DFT results

formula; symmetry; method; formation energy from the elements [eV per atom]
Ba3FeWN5; P21; r2SCAN; -0.92